First-principles data

1. In2GaBN4 in Pm: GFN1-xTB (tight binding) volume 12.8 Å^3/atom